Computed values

Q: What does PBE give for a neutral Al vacancy (next to 1 As and 3 Sb) in Ga2Al2As3Sb [R3m] (32-atom cell, from the pure elements) (remark: doubtful)?
A: The formation energy is 2.0 eV.

Q: What does SCAN give for a neutral Ge vacancy in α-GeTe [R3m] (32-atom cell, Te-rich) (remark: doubtful: it includes the strain energy of another functional's geometry)?
A: The formation energy is 0.7 eV.

Task: estimate the PBE result for a neutral N interstitial in TaW2N3 [P-6m2] (24-atom cell, from the pure elements).
Answer: formation energy 3.4 eV

Task: estimate the r2SCAN result for a neutral vacancy on the Nb sublattice (V_{Nb}) in Ta₄NbC₅ [R3̄m] (relative to the pure elements, supercell of 40 atoms) (remark: doubtful: it includes the strain energy of another functional's geometry).
Answer: formation energy 3.8 eV

Q: What does PBE give for a neutral Zr antisite on the Mo site (Zr_{Mo}) in Li₂ZrMoO₆ [R3] (relative to the pure elements, supercell of 40 atoms)?
A: The formation energy is 0.7 eV.

Task: estimate the PET-OMat-S+D3(BJ) (machine-learned potential) result for a neutral Se vacancy in a sheet of Al2SeS (36-atom cell, from the pure elements).
Answer: formation energy 2.8 eV

Task: estimate the LAK result for a neutral Mo vacancy in HfZrMo4 [F-43m] (24-atom cell, from the pure elements) (remark: doubtful: it includes the strain energy of another functional's geometry).
Answer: formation energy 2.9 eV

Task: estimate the PBE result for a neutral vacancy on the Si sublattice (V_{Si}) in GeSi₂O₆ [C2] (relative to the pure elements, supercell of 36 atoms) (remark: doubtful).
Answer: formation energy 15.4 eV

Task: estimate the r2SCAN result for a neutral vacancy on the In sublattice (V_{In}) (site 3 of 4) in In₄GaAlN₆ [P3m1] (relative to the pure elements, supercell of 36 atoms) (remark: doubtful: it includes the strain energy of another functional's geometry).
Answer: formation energy 6.1 eV

Q: What does PBE give for a neutral Cu interstitial (Cuᵢ) in rocksalt PbTe [Fm3̄m] (32-atom host supercell, Pb-rich regime) (remark: doubtful)?
A: The formation energy is 0.8 eV.

Q: What does AM05 give for the neutral Sb self-interstitial (Sbᵢ) in NiSb₂ [Pnnm] (24-atom host supercell, Ni-rich regime) (remark: doubtful: it includes the strain energy of another functional's geometry)?
A: The formation energy is 2.2 eV.

Task: estimate the r2SCAN result for a neutral Zn antisite on the In site (Zn_{In}) in ScZnInO₄ [R3m] (relative to the pure elements, supercell of 28 atoms) (remark: doubtful: it includes the strain energy of another functional's geometry).
Answer: formation energy 2.9 eV